DFT results

hexagonal ScAs (P63/mmc, #194), neutral As self-interstitial, Sc-rich environment, 32 atoms per supercell; PET-OMat-S (machine-learned potential); formation energy E_f: 4.6 eV
In7N2PAs4 (Imm2), neutral In vacancy (site 5 of 7), 28-atom cell, from the pure elements; r2SCAN; formation energy E_f: 3.8 eV